DFT results

Task: estimate the rev-vdW-DF2 result for W substituting for Nb in NbSSe in #164 (1 in 8).
Answer: substitution energy E_sub 0.94 eV

Q: What does PBE give for GdFe2Sb2 in I4/mmm?
A: The cell volume per atom is 21.1 Å^3/atom.

Q: What does PBEsol give for In₂Ga₂Se₃S in #42?
A: The unit cell dimension a is 6.223 Å, the lattice parameter b is 11.05 Å, the unit cell dimension c is 11.16 Å, the mass density is 5.522 g/cm^3, the mean nearest-neighbour distance is 2.554 Å and the mean separation ⟨d⟩ between sulfur and its 2 closest neighbors is 2.299 Å.

Q: What does LDA give for the cobalt sulfide Co₃S₄ in #227 (remark: doubtful: it includes the strain energy of another functional's geometry)?
A: The heat of formation is -0.70 eV/atom.
Measurements on it find a formation enthalpy of -359.2 kJ/mol (298 K).

Q: What does r²SCAN give for Pb substituting for Ga in Ga4Sb3P in P-43m (1 in 16)?
A: The D(E) averaged from about 0.4 eV below to about 0.4 eV above EF is 0.105 states/eV per atom.

Q: What does vdW-DF give for the tantalum vanadium silicide Ta₂VSi₆ in #21 (remark: doubtful: it includes the strain energy of another functional's geometry)?
A: The heat of formation is -0.23 eV/atom.

Task: estimate the r2SCAN+rVV10 result for Hf₂VCN₂(010) in #44 (8.9 Å film) (remark: not the ground state; doubtful: it includes the strain energy of another functional's geometry).
Answer: surface energy γ 1.79 J/m2

Q: What does LDA give for Bi substituting for Ti in HfTiO4 in C2/m (25% Bi)?
A: The calculated max. energy gap near EF is 1.820 eV and the calculated energy gap between occupied and unoccupied states is 0.000 eV.
Experiment gives HfTiO4 (orthorhombic, Pbcn) an optical gap of 3.42 eV (nanostructure, nanocrystalline sputtered film, allowed indirect transition, optical transmission).

Q: What does PBEsol give for the Li-Sc compound Li₃Sc in #221?
A: The mass density is 1.305 g/cm^3, the mean nearest-neighbour distance is 3.093 Å, the unit cell dimension a is 4.374 Å, the mean separation ⟨d⟩ between scandium and its 12 closest neighbors is 3.093 Å and the mean separation ⟨d⟩ between lithium and its 12 closest neighbors is 3.093 Å.

Q: What does PBEsol give for the (110) surface of zinc-blende InP in F-43m (16.6 Å film)?
A: The electron affinity is 4.22 eV.
Measurements on the (110) surface of InP (F-43m) find an electron affinity of 4.38 eV (single crystal, (110) face, photoelectric threshold minus gap).

Task: estimate the PBEsol result for a neutral O vacancy (site 2 of 2) in InGaAl2O6 in R3 (40-atom cell).
Answer: average outward breathing displacement of the defect's nearest neighbours 0.000 Å and largest displacement of a host atom 0.302 Å

Q: What does PBEsol give for a (100) film of hafnium oxide HfO₂ (about 7 Å thick)?
A: The electron affinity is 2.12 eV.

Task: estimate the PBE result for HfSiO₄(110) in #216 (8.7 Å film).
Answer: valence band maximum below the vacuum level 5.90 eV

Task: estimate the MACE-MPA-0 (machine-learned potential) result for beta-NbNO(001) (10.3 Å film).
Answer: surface energy γ 1.15 J/m2

Task: estimate the PBE0@PBE result for α-quartz SiO₂ in #154.
Answer: calculated band gap 8.29 eV
Experiment gives it a band gap of 8.9 eV (hexagonal, direct).

Q: What does PET-OMat-S (machine-learned potential) give for the Co-Ni-Cu compound CoNiCu in #12?
A: The heat of formation is 0.05 eV/atom.

Task: estimate the PBEsol result for a (010)-oriented surface of hafnium molybdenum silicide HfMoSi in #62 (6.9 Å film).
Answer: surface energy γ 2.83 J/m2

Task: estimate the PET-MAD-S 1.6+D3(BJ) (machine-learned potential) result for a sheet of 1T-HfS2 in P-3m1 (4 layers).
Answer: cleaving energy 0.36 J/m2

Task: estimate the r2SCAN+D3(BJ) result for the Ag-Al compound AgAl in #187 (under -0.8% of biaxial strain in the (0001) plane).
Answer: D(E) averaged from about 0.4 eV below to about 0.4 eV above EF 0.226 states/eV per atom

Task: estimate the HSE06@PBE result for a neutral Se-on-S antisite (site 2 of 3) in Cd4S3Se in P3m1 (32-atom cell).
Answer: calculated max. energy gap near EF 1.699 eV and calculated energy gap between occupied and unoccupied states 1.699 eV

Q: What does PET-MAD-S 1.6 (machine-learned potential) give for InGaSbBi in #160?
A: The G_Hill is 21.70 GPa, the aggregate Young's modulus Y (VRH) is 54.97 GPa, the single-crystal elastic constant C11 is 70.40 GPa, the single-crystal elastic constant C12 is 24.70 GPa, the single-crystal elastic constant C13 is 21.06 GPa and the single-crystal elastic constant C33 is 78.96 GPa.

Task: estimate the PW91 result for Ge₅C in #119.
Answer: D(E) averaged from about 0.4 eV below to about 0.4 eV above EF 0.135 states/eV per atom

Task: estimate the PET-OMAD-S (machine-learned potential) result for half-Heusler YPtSb(110) (6.9 Å film).
Answer: surface energy γ 1.29 J/m2

Q: What does PBE give for the (010) surface of PtPd3Ni2Si3 in Amm2 (10.6 Å film)?
A: The D(E) averaged from about 0.2 eV below to about 0.2 eV above EF is 0.310 states/eV per atom.